DFT results

Within ωB97M-V//ωB97X-D3(BJ), GaCl(NH2)⁻(g) → Ga(NH2)(g) + Cl⁻(g) (remark: not checked against measurements) is found to have a dissociation energy (T = 0 K) of 1.13 eV.
Within r2SCAN ΔSCF on r2SCAN+rVV10 geometries, a surface Co atom (bonded to H and 9 Co, and to Si of the adsorbate; 0.1 Å above the adsorbate-free surface's top heavy atom; one of 3 alike) beside reacted SiH4 (split into SiH3 (on Co) and H (on Co)) on bare Co(0001) surface (surface coverage 1.19 nm⁻²) (remark: its lab check passed, but had no case like this; other products may be lower; about the mean of a spin-split line) is found to have a Co 2p3/2 relative binding energy (substrate line set to zero) of 0.04 eV, an initial-state component of the Co 2p3/2 binding energy shift with respect to the substrate line of -0.12 eV and a final-state relaxation term in BE(Co 2p3/2) − BE(substrate Co 2p3/2) of 0.16 eV.
An O atom (bonded to 2 In and 1 Ga; to 2 In, 1 Ga and 1 Zn without the defect; 3.17 Å from the defect) at an O vacancy holding one H (charge +1; as H on metal; the missing O was bonded to 2 Ga and 1 Zn; nearest metals Zn at 2.0 Å, Ga at 2.5 Å, Ga at 3.3 Å, In at 3.6 Å and In at 3.7 Å) in InGaZnO4 (amorphous, low density, 4.75 g/cm³) was studied in r2SCAN (remark: such values missed their lab check; a learned potential made the glass; includes a lasting rearrangement of the glass), where its ¹⁷O NMR quadrupolar coupling parameter C_Q equals 4.30 MHz and its EFG tensor asymmetry equals 0.29.
Within r2SCAN+rVV10, a freestanding (001)-oriented antipolar Pbca HfO2 thin film with a thickness of 6 cation layers (hkl in the 10.0 × 5.2 × 5.0 Å cell setting, 2 H2O/52 Å² adsorbed on each face) (remark: not checked against measurements; sensitive to the arrangement of H) is found to have a size of the vacuum-level shift from one face to the other of 0.39 eV and an IE shift vs. bare film (from bulk E_v, avg. of both faces) of -0.56 eV.
the bromine–gold neutral-atom pair in isolation (lowest-energy spin-unrestricted solution found) was studied in scalar-relativistic r2SCAN, where its twice the total spin projection (2S_z) at 1.1 Å equals 0.00, its twice the total spin projection (2S_z) at 1.2 Å equals 0.00, its twice the total spin projection (2S_z) at 1.3 Å equals 0.00, its twice the total spin projection (2S_z) at 1.4 Å equals 0.00, its twice the total spin projection (2S_z) at 1.5 Å equals 0.00 and its twice the total spin projection (2S_z) at 1.6 Å equals 0.00.
The etch step (*Si)2(*SiH)SiH + H(g) → (*Si)(*SiH)SiH2 + *Si• (H• breaking the Si-Si back bond) on (2×1) Si(100) with H on every dimer atom, one each (periodic surface cell, 1.18 nm² in area) was studied in r2SCAN+rVV10 (remark: this method missed its lab check on barriers; no saddle was found; semilocal DFT tends to lower or remove radicals' barriers), where its energy barrier from the start of the reaction path equals 0.00 eV.
Within r2SCAN with HSE06 band edges, Mo on Li's site in ferroelectric LiTaO3 in R3c (with the pure elements as reservoirs) (remark: an unsure finite-size correction; not checked against measurements) is found to have a formation energy for E_F in the middle of the band gap of 0.84 eV and a most stable charge state with the Fermi level at midgap of 4 e.
The reaction Hf(NMe2)4 → Hf(NMe2)3* + NMe2* (Hf(NMe2)4 = tetrakis(dimethylamido)hafnium) at a full inhibitor layer of methanesulfonic acid (bound by MeSO3H → CH3SO3* + ½ H2; 5.7 per nm²) on bare Ru(0001) (1.57 nm² cell, gas at 10 Pa) was studied in transition-state theory on rev-vdW-DF2//r2SCAN+rVV10 (remark: not checked against measurements; a structure isn't fully relaxed; an inhibitor lifts off the surface, over an unknown barrier; from a constrained structure, not a true saddle; includes a rearrangement of the surface; the inhibitors move aside, over an unknown barrier; with estimated vibrations), where its log10 of the rate constant from the adsorbed state in s⁻¹ at 250 °C equals -28.0.
Within r2SCAN+rVV10, the reaction [C5HF6O2]* + RuO4 → [C5HF6O2]O2RuO2* at a full inhibitor layer of hexafluoroacetylacetone (enol) (bound by Hhfac + NH2* → C5HO2F6* + NH3; 1.7 per nm²), less one molecule per cell, on amorphous Si3N4 with 4.3 NH2 and 4.3 NH per nm² (1.16 nm² cell) (remark: one patch of a glass that a learned potential made; the slab has a lower form) is found to have a shorter active C-O distance in the transition state of 1.91 Å and a longer of the two C-O distances involved in the reaction at the transition state of 2.17 Å.
The reaction Ru(chd)(CO)3 → Ru(chd)(CO)2* + CO* (Ru(chd)(CO)3 = tricarbonyl(1,3-cyclohexadiene)ruthenium) on clean TiN(100) surface (supercell area 1.16 nm², p_gas = 10 Pa) was studied in transition-state theory on r2SCAN+rVV10 (remark: this method missed its lab check on sticking probabilities; the product can fall back, so it assumes a further step that takes 1 s), where its log10(net TOF / s⁻¹) at 150 °C, without competing reactions equals 1.2, its log10(net TOF / s⁻¹) at 250 °C, without competing reactions equals -0.1, its log10(net TOF / s⁻¹) at 350 °C, without competing reactions equals -2.5 and its log10(net TOF / s⁻¹) at 450 °C, without competing reactions equals -4.2.
the gas-phase dissociative ionization e⁻ + BMe2(O2CH) → BMe(O2CH)⁺ + CH3 + 2 e⁻ was studied in CCSD(T)//ωB97X-D3(BJ) (remark: not checked against measurements), where its 0 K thermochemical threshold energy equals 10.60 eV.
Within r2SCAN+rVV10, the reaction Br* + H* → HBr(g) (recombinative desorption) at the two atoms of the upper terrace's last dimer (Ge-Br and Ge-H) on otherwise H-terminated Si(001)-(2×1) with rebonded SB steps (slab model with a 4.73 nm² lateral cell) is found to have a change in zero-point energy on reaction to the separated products of -0.07 eV.
C on Al's site next to interstitial O in alpha-Al2O3 in R-3c (charge +2, spin 1/2, about C1 symmetry, nucleus: Al with 6 O at 1.82 to 2.00 Å, 1.92 Å from the atom with the most spin) was studied in r2SCAN on HSE06 geometries (remark: the isotropic part lacks core polarization), where its a_iso(²⁷Al) equals -16.8 MHz and its ²⁷Al dipolar hyperfine coupling b (A_∥ = a_iso + 2b) equals 0.80 MHz.
Within PBEsol ΔSCF on HSE06 geometries, an Al atom (bonded to 4 O at 1.68 to 1.81 Å; 4.1 Å into the amorphous Al2SiO5 from the interface at the N face (000-1) of GaN) in a stack of Al2SiO5/GaN(0001) interface (remark: atoms' shifts narrowly missed their lab check; one small model of the interface; the frozen core made Al's shifts 12% off in test molecules) is found to have an Al 2p chemical shift from the average binding energy in the bulk-like region of the amorphous Al2SiO5 of -0.40 eV, an initial-state (IS) term of the Al 2p core-level shift (CLS) with the mean line inside the amorphous Al2SiO5 taken as zero of -0.43 eV and a screening contribution to the Al 2p binding energy shift relative to the average in the amorphous Al2SiO5 interior of 0.03 eV.
Glide on (11-22) with slip vector 1/3[-1-123] in OZn in P6_3mc, No. 186 (slip between atomic layers separated by 1.04 Å) was studied in PBEsol on r2SCAN geometries (remark: not checked against measurements), where its unstable stacking energy, atoms relaxed only perpendicular to the fault plane equals 1601 mJ/m².
Within LDA on r2SCAN+rVV10 geometries, a free-standing (-111) slab of monoclinic (P21/c) Hf0.5Zr0.5O2 with 6 cation layers (Hf and Zr in alternate planes, bare, doped with 1 Si for Hf per 44 Å² cell, dopants in the second cation layer) (remark: the same calculation in r2SCAN+rVV10 missed its lab check) is found to have an energy change on moving Si from the middle of the film to this site (negative if favorable) of -0.022 eV per Si.
the transition state of the gas-phase oxidative addition Ir(acac)(cod) + H2O → IrH(acac)(cod)(OH) (singlet path; acac: acetylacetonate, cod: 1,5-cyclooctadiene) was studied in ωB97X-D3(BJ), where its imaginary-mode wavenumber (magnitude) equals 1248 cm-1 and its Hirshfeld partial charge summed over the first reactant's atoms equals 0.12 e.
Within rev-vdW-DF2//r2SCAN+rVV10, the reaction Cl(g) → Cl(surface) on initially bare GaAs(110), after adsorbing 13.3 Cl per nm² (1.35 nm² cell) (remark: r2SCAN+rVV10 missed its lab check on metals; a rebuilt layer, which a real surface needn't reach) is found to have an integral reaction energy at this coverage, averaged from zero coverage of -2.88 eV.
Interstitial Li in B-Nb2O5 in C2/c (in the growth that favours it most, with chemical potentials relative to the elements of -2.45 eV for Li) was studied in r2SCAN with HSE06 band edges (remark: a lower state may be missing; not checked against measurements), where its E_f(q = +1, E_F = E_VBM) equals -3.21 eV, its E_f(q = 0, E_F = E_VBM) equals 0.68 eV and its formation energy for E_F in the middle of the band gap equals -1.18 eV.
the reaction MoBr3* → MoBr2* + Br* on Si-terminated Mo3Si(110) was studied in optB88-vdW//rev-vdW-DF2 (remark: this method puts whole depositions too far uphill), where its reaction energy with each species adsorbed separately equals 0.02 eV.
Within rev-vdW-DF2, the reaction Mo(C6H6)(CO)3(g) + O3(g) → Mo(s) + C6H6(g) + 3 CO2(g) (remark: this method missed its lab check, putting depositions too far uphill) is found to have a ΔE_elec of reaction of -8.56 eV, a Gibbs free energy of reaction at 200 °C and 1 bar partial pressure of each gas of -9.63 eV, a Gibbs free energy of reaction at 300 °C and 1 bar partial pressure of each gas of -9.87 eV and a Gibbs free energy of reaction at 400 °C and 1 bar partial pressure of each gas of -10.09 eV.
Within transition-state theory on rev-vdW-DF2//r2SCAN+rVV10, the reaction SiMe3(NMe2) → C5H14NSi* + H* (by C-H scission; SiMe3(NMe2) = (dimethylamino)trimethylsilane) on pristine Cu(100) (supercell area 1.01 nm², p_gas = 10 Pa) (remark: this method missed its lab check on sticking probabilities; assumes that the H is carried off) is found to have a log10(net TOF / s⁻¹) at 150 °C, without competing reactions of -5.9, a log10(net TOF / s⁻¹) at 250 °C, without competing reactions of -5.1, a log10(net TOF / s⁻¹) at 350 °C, without competing reactions of -4.5 and a log10(net TOF / s⁻¹) at 450 °C, without competing reactions of -4.1.
A metal with a share of the trapped electrons at interstitial H (charge -1; with two electrons trapped on metals) in amorphous In-Zn-O with In:Zn = 2:1 was studied in HSE06 on r2SCAN geometries (remark: such values missed their lab check, which had only other elements; a learned potential made the glass; most sites may ionize in a larger cell; some sites aren't minima in HSE06; most sites include a lasting rearrangement of the glass; most sites are probably less stable than at charge +1), where its absolute value of C_Q(¹¹⁵In), averaged over 13 In-occupied sites equals 236 MHz, its smallest ¹¹⁵In NMR quadrupolar coupling magnitude C_Q among 13 sites where the atom in question is indium equals 86 MHz, its highest absolute value of C_Q(¹¹⁵In) across 13 sites occupied by indium equals 460 MHz, its standard deviation (1σ) of the magnitude of the ¹¹⁵In quadrupolar coupling constant C_Q over 13 In sites equals 109 MHz, its mean abs(C_Q) of ¹¹⁵In bonded to 3 O (3 sites) equals 258 MHz and its mean abs(C_Q) of ¹¹⁵In bonded to 4 O (6 sites) equals 289 MHz.
Within r2SCAN, the Cu_Ag–In_Ag defect pair in Ag in Fm-3m, No. 225 (108-site supercell, pair separation 5.02 Å, lattice-site separation 5.03 Å, 2 common host neighbors) is found to have a minimum In-Ag distance of 2.92 Å and a displacement of In from the ideal lattice site of 0.01 Å.
Within optB88-vdW//rev-vdW-DF2, the reaction NH* + O* → OH* + N* on Al/Sc-terminated Al3Sc(111) (remark: the same calculation in rev-vdW-DF2 missed its lab check) is found to have an activation barrier with respect to the separately adsorbed reactants of 1.71 eV.
the electron-induced heterolytic cleavage SiClBr2 → SiBr2⁺ + Cl⁻ in the gas phase was studied in CCSD(T)//ωB97X-D3(BJ) (remark: not checked against measurements), where its 0 K thermochemical threshold energy equals 8.54 eV.
the reaction TiCpCl3* → TiCpCl2* + Cl* on Si-terminated C54-TiSi2(111) was studied in rev-vdW-DF2, where its Ti–Cl distance in the transition state, breaking bond equals 3.39 Å, its modulus of the imaginary harmonic frequency of the transition structure on a rigid slab equals 80 cm-1, its net QTAIM charge on the adsorbate in the transition state equals -0.73 e and its ΔZPE‡ (forward) equals -0.02 eV.
A Zn atom (with a share of the trapped electrons; neighbours O at 1.94 and 2.06 Å; nearest metal Zn at 2.50 Å; 1.07 Å from the defect) at an O vacancy holding one H (charge -1; as H on metal; the missing O was bonded to 4 Zn; nearest metals Zn at 1.1 Å, Zn at 1.6 Å, Zn at 2.2 Å, Zn at 3.2 Å and Zn at 3.3 Å) in a-InGaZnO (In:Ga:Zn = 1:1:4) was studied in r2SCAN ΔSCF (remark: not checked against measurements; a learned potential made the glass; metals trap two of the electrons, and in HSE06 such forms are almost never as stable as charge +1; includes a lasting rearrangement of the glass; without the cell's charged background, about 0.2 eV higher per unit of positive charge), where its E_B(Zn 2p) − ⟨E_B(Zn 2p, defect-free film)⟩ equals 0.37 eV.
Within r2SCAN, C on Si's site next to a vacancy of Si in α-quartz SiO2 in P3221 (charge 0, C1 symmetry, local vibrational mode: the 5th highest of 5, in a phonon gap) (remark: its lab check passed, but had no case like this; may depend on the cell's size and k-points; may lie within the host's longitudinal optical band) is found to have a harmonic ¹⁶O → ¹⁸O isotope shift for the defect O atom of -2.6 cm-1.
Within scalar-relativistic r2SCAN, the mercury–lead neutral-atom pair in isolation (lowest-energy electronic solution found) is found to have an energy difference ΔE between the second-lowest and lowest electronic configurations found at a separation of 2.2 Å of 0.93 eV, an energy difference ΔE between the second-lowest and lowest electronic configurations found at a separation of 2.4 Å of 0.95 eV, an energy difference ΔE between the second-lowest and lowest electronic configurations found at a separation of 2.6 Å of 0.78 eV and an energy difference ΔE between the second-lowest and lowest electronic configurations found at a separation of 2.8 Å of 0.57 eV.
Within ωB97M(2)//PBE0-D3(BJ), the gas-phase reaction HCOOH → HCO + OH (remark: not checked against measurements) is found to have a reaction enthalpy at 298 K of 457.5 kJ mol⁻¹.
Within rev-vdW-DF2 on r2SCAN+rVV10 geometries, the reaction Si-OH + HF → Si-F + H2O of one molecule with one Si-OH bond in SiO2 glass with six Si atoms per OH group (represented by Si36O75H6) (lowest among the bonds of this kind examined) (remark: barely checked against measurements; the glass is a bond-switching model; probably about 0.2 eV too low, to judge by coupled cluster on molecules) is found to have a saddle-point energy (isolated molecule + pristine glass taken as zero) of 0.35 eV.